Simulation summary

We ran r2SCAN + T-matrix and Boltzmann transport on hydrogen at the carbon position in 4H-SiC (4H phase, k site of the C sublattice, net charge +1, off-center relaxation of H, N_def = 1 x 10^20 cm^-3, no phonon scattering by free electrons or holes, mean over directions) (remark: this method missed its lab check on dopants that give free carriers; the defect's scattering is probably a little low) and found that its lattice thermal conductivity at 300 K (free paths limited by boundaries to 20 nm) is 23.4 W/(m K), its lattice thermal conductivity at 300 K (free paths limited by boundaries to 100 nm) is 44.9 W/(m K) and its lattice thermal conductivity at 300 K (free paths limited by boundaries to 1000 nm) is 66.6 W/(m K).

When an interstitial zinc atom in cubic diamond (C) (defect charge -1, spin moment 1 μB, 1×10²⁰ defects per cm³, phonon-electron scattering not included) is calculated with r2SCAN + T-matrix and Boltzmann transport (remark: this method missed its lab check on dopants that give free carriers; leaves out scattering by the defect's spin or reorientation), the lattice thermal conductivity at 300 K (with only the defect's force-constant change, as if it had no mass) is 700 W/(m K).